Calculations on a N antisite on the B site complexed with interstitial H in hexagonal BN (at the measured lattice, charge 0, Cs symmetry, local vibrational mode: the only one, mainly a stretch of N-H) with GGA-PBEsol yield a harmonic wavenumber of 3491 cm-1.

Calculations on the band of the bend of CH bonded to two C and Hf (the 2nd highest in wavenumber of 6 such; 2 modes per cell) at the reacting site after the step O-H* + HfCp2Cl2 → O-Hf(C5H5)2Cl* + HCl on hydroxylated m-HfO2(-111) surface (OH coverage: 2.3 nm⁻² terminal, 2.3 nm⁻² bridging) (1.3 nm² cell) with r2SCAN+rVV10 (remark: such values missed their lab check in r2SCAN+rVV10; the product may have lower forms) yield a harmonic wavenumber (intensity-weighted mean) of 1291 cm-1 and a harmonic wavenumber with D in place of H of 1012 cm-1.